| compound | symmetry | functional | mean interatomic distance between iridium and its 11 nearest neighbouring atoms [Å] |
|---|---|---|---|
| Zr4IrPt3Ga2Al2 | Imm2 | r2SCAN meta-GGA | 2.841 |